Computed values

Crystal; Symmetry; System; Theory; Remark; Result
Al3 Nb1 Ni2; P4/mmm; (110) surface, 4.0 Å thick film; PBEsol; -; density of states within about 0.2 eV of the Fermi level 0.623 states/eV per atom
Au2 Se4 Si1 Sr1; I222; (010) surface, 7.7 Å thick film; HISS; -; theoretical smallest direct gap 2.798 eV
Pt6 Ta1 V1; P4/mmm; neutral platinum antisite on the tantalum site, vs. pure elements, 32 atoms/cell; PBEsol; -; defect formation energy 1.47 eV
ordered Bi2Se0.5Te2.5; C2/m; (010) surface, 6.5 Å thick film; PBEsol; -; surface energy 0.43 J/m2
Ag10 Au1 Cu3; Pm; -; PET-OMat-S (machine-learned potential); -; bulk modulus 96 GPa
ordered Sn0.5Ge0.5Se2; C2/c; 2D slab, layer count 1; LDA; -; ionization energy 6.03 eV
Y2Sc3GaN6; C2/m; (100) surface, 13.7 Å film; HSE06; -; ionization energy 3.46 eV
ZrWMoN2; Cc; neutral Zr vacancy, 30-atom cell, from the pure elements; HSE06; doubtful: it includes the strain energy of another functional's geometry; defect formation energy 3.74 eV